Calculated properties

Task: estimate the PBE result for the (11-20) surface of CdSnMoO6 [P312] (10.7 Å film).
Answer: surface energy per unit area 0.7 J/m^2

Q: What does PBE give for a (110)-oriented TeSe surface [P4/mmm] (slab thickness = 11.6 Å)?
A: The surface energy per unit area is 0.1 J/m^2.